First-principles data

With PBE+D4, we obtain for a 2D slab of antimony tritelluride (+1% biaxial strain in its plane) an E_strain of 1.452 meV per atom and an average in-plane stress σ2D (+ tensile, − compressive) of 0.768 N/m. With LDA, we obtain for rhombohedral ordered Cd0.8Zn0.2O (R-3m) (+1.6% biaxial strain in the (0001) plane) an E_strain of 4.199 meV per atom and a mean biaxial stress (tension positive) of 3.413 GPa. Calculations on KTaO3 (Pm-3m) (-1% biaxial strain in the (001) plane) with PBE yield an E_strain of 4.217 meV per atom and a mean biaxial stress (tension positive) of -4.929 GPa. Calculations on hafnium indium carbide MAX phase (P63/mmc) (+4.5% biaxial strain in the (0001) plane) with PBE (remark: doubtful) yield an E_strain of 63.42 meV per atom. With MACE-MPA-0 (machine-learned potential), we obtain for trigonal CdZn2O3 (P3m1) (+2% biaxial strain in the (0001) plane, other dimensions held) an E_strain of 7.831 meV per atom and a mean biaxial stress (tension positive) of 4.380 GPa. Calculations on rock-salt tantalum monocarbide (Fm-3m) (+1.5% uniaxial strain along [111]) with LAK (remark: doubtful: it includes the strain energy of another functional's geometry) yield an E_strain of -1.725 meV per atom. Calculations on orthorhombic Cd4Se2STe (Pmm2) (-3% uniaxial strain along [100]) with PBE yield an E_strain of 3.991 meV per atom and a σ_uniaxial (tensile > 0) of -1.327 GPa. With MEAM (force field), we obtain for MnFe2Co (C2/m) (-2.4% uniaxial strain along [100]) an E_strain of 4.911 meV per atom and a σ_uniaxial (tensile > 0) of -5.484 GPa. With PBEsol, we obtain for orthorhombic barium indium oxide (Ima2) (+2% uniaxial strain along [100], other dimensions held) an E_strain of 2.755 meV per atom and a σ_uniaxial (tensile > 0) of 2.907 GPa. Calculations on monoclinic ordered Mg0.2Zn0.8O (C2/m) (+1.5% uniaxial strain along [001]) with r2SCAN+D4 yield an E_strain of 1.801 meV per atom and a σ_uniaxial (tensile > 0) of 4.062 GPa. With r2SCAN, we obtain for trigonal SrZn2Sb2 (P-3m1) (+1.5% uniaxial strain along [11-20]) an E_strain of 1.168 meV per atom and a σ_uniaxial (tensile > 0) of 1.195 GPa. Calculations on a 2D slab of ordered W0.5Mo0.5Te2 (-1.5% uniaxial strain in its plane, at right angles to a shortest lattice vector) with PET-OMat-S (machine-learned potential) yield an E_strain of 2.092 meV per atom and a uniaxial stress (tension positive) of -1.190 N/m. Calculations on orthorhombic BAl3As4 (Amm2) (+3% biaxial strain in the (100) plane) with GFN1-xTB (tight binding) yield an E_strain of 16.29 meV per atom and a mean biaxial stress (tension positive) of 4.289 GPa. With PET-OMAD-S (machine-learned potential), we obtain for w-BN (P63mc) (+1% uniaxial strain along [11-20]) an E_strain of 1.552 meV per atom and a σ_uniaxial (tensile > 0) of 8.372 GPa. Calculations on rhombohedral ordered Sc0.5In0.5N (R-3m) (-0.75% uniaxial strain along [0001]) with PBE yield an E_strain of 0.679 meV per atom and a σ_uniaxial (tensile > 0) of -2.284 GPa. Calculations on monoclinic YInN2 (C2/m) (-1% uniaxial strain along [100]) with PBEsol yield an E_strain of 1.200 meV per atom and a σ_uniaxial (tensile > 0) of -2.734 GPa. With GFN1-xTB (tight binding), we obtain for orthorhombic Al3PAs2 (Cmc21) (+1.5% uniaxial strain along [010]) an E_strain of 1.325 meV per atom and a σ_uniaxial (tensile > 0) of 1.322 GPa. With PBEsol, we obtain for orthorhombic Co3NiSi8 (Pmmm) (+3% biaxial strain in the (001) plane, other dimensions held) an E_strain of 28.50 meV per atom and a mean biaxial stress (tension positive) of 11.22 GPa. Calculations on TaWTiN3 (Cm) (+1% uniaxial strain along [010]) with PBE yield an E_strain of 1.574 meV per atom and a σ_uniaxial (tensile > 0) of 5.263 GPa. With PBE, we obtain for Pb3Ti2SnO9 (Cm) (-3% uniaxial strain along [001]) an E_strain of 3.944 meV per atom and a σ_uniaxial (tensile > 0) of -2.640 GPa. Calculations on M-type LuTaO4 (C2/c) (-1.5% biaxial strain in the (010) plane, other dimensions held) with CHGNet 0.3.0 (machine-learned potential) yield an E_strain of 7.423 meV per atom and a mean biaxial stress (tension positive) of -6.926 GPa. With r2SCAN, we obtain for rhombohedral Cd2Zn3S3Se2 (R3m) (-1.5% uniaxial strain along [0001]) an E_strain of 1.637 meV per atom and a σ_uniaxial (tensile > 0) of -1.383 GPa. With rigid-ion Morse (force field), we obtain for monoclinic MgZn5O6 (Cm) (+1.6% biaxial strain in the (001) plane) an E_strain of 2.947 meV per atom and a mean biaxial stress (tension positive) of 2.383 GPa. Calculations on orthorhombic CoZrN2Cl (F222) (+3.6% biaxial strain in the (001) plane, other dimensions held) with PBEsol (remark: doubtful) yield an E_strain of 24.94 meV per atom.